DFT results

clausthalite (lead selenide), Cr(i) defect
functional: DD-RSH-CAM
nearest-neighbour Cr–Se distance, charge state +2: 2.56 Å
nearest-neighbour Cr–Se distance, charge state +1: 2.66 Å